r²SCAN run on Ca₈Si₁₁ in Imm2 finished: nearest neighbours (Si–Si) = 2.35 Å, nearest neighbours (Ca–Si) = 3.03 Å
HSE06 run on La₆TeO₁₂ in R-3 finished: calculated band gap = 4.58 eV